Simulation summary

CH₂CCH₂/ε-TaN(101̄1) (N-terminated surface) / rev-vdW-DF2 (remark: this method missed its lab check) / E_ads (negative if bound) -3.44 eV / formation energy referenced to gas-phase CH₄ and H₂ 1.26 eV
single rhenium adatom on suspended monolayer MoSe₂ (1H polytype) without defects, where it lands / r²SCAN+rVV10 (remark: this method missed its lab check) / vertical distance from the sheet midplane 2.65 angstrom
SiC in P63mc, 4H polytype, in hydrostatic tension / DFT-PBEsol / hydrostatic stress σ_h (tension positive) at 12% average linear strain 37.6 GPa / hydrostatic stress σ_h (tension positive) at 14% average linear strain 38.7 GPa / hydrostatic stress σ_h (tension positive) at 16% average linear strain 38.9 GPa / hydrostatic stress σ_h (tension positive) at 18% average linear strain 38.6 GPa / hydrostatic stress σ_h (tension positive) at 20% average linear strain 37.8 GPa
gas-phase reaction Zn(NiPr2)2 → Zn(NiPr2) + NiPr2 / a collision-limit estimate on r²SCAN-D4//PBE0-D3(BJ) (remark: not checked against measurements) / upper-bound log10 k(p→∞) at 200 °C, with k in s⁻¹ -10.6 / upper-bound log10 k(p→∞) at 300 °C, with k in s⁻¹ -5.1 / upper-bound log10 k(p→∞) at 400 °C, with k in s⁻¹ -1.1
germanium (Ge) in P6₃/mmc, hexagonal, Te-on-Ge substitutional defect at the (0001)-plane I3 (T2) SF, charge 0, relative to its site in the bulk / PBEsol on rescaled r²SCAN geometries (VASP) (remark: not checked against measurements; the charge may not stay on the guest; a lower structure may be missing) / E_seg (hexagonal stacking, 1.2 Å from the fault midplane) 0.084 eV / segregation energy in a cubic-stacked layer 2.1 Å from the fault centre 0.064 eV
gas-phase reaction ZrBr3 → ZrBr2 + Br / RPBE//PBE0-D3(BJ) (remark: not checked against measurements; a ground state's spin is unsure) / reaction enthalpy Δ_rH at T = 298 K 420.7 kJ mol⁻¹
amorphous oxide of In and Zn in the atomic ratio 1:5, O atom (bonded to 1 In and 3 Zn; 2.61 Å from the defect) at an O vacancy holding two H (charge +2; as one H on metal and a hydroxyl; the missing O was bonded to 1 In and 3 Zn; nearest metals Zn at 1.9 Å, Zn at 2.2 Å, In at 2.3 Å, Zn at 2.8 Å and Zn at 3.1 Å) / HSE06 on r²SCAN geometries (remark: such values missed their lab check; a learned potential made the glass; the sign means little, as η is near 1) / ¹⁷O C_Q 1.38 MHz
atomic H adsorbed on Rh(111) precovered with 6.0 CH3 per nm², 1.01 nm² cell / rev-vdW-DF2 (remark: this method missed its lab check on clean surfaces; the search may have missed a lower arrangement of the layer) / formation energy referenced to gas-phase H₂ -0.48 eV / shift in adsorption energy vs. the clean surface (positive if weaker) 0.04 eV